Simulation summary

| compound | symmetry | case | method | remark | electron affinity χ [eV] |
|---|---|---|---|---|---|
| Ga2TeSe | P-3m1 | sheet, 3 layers | HSE06@PBE | doubtful | 3.9 |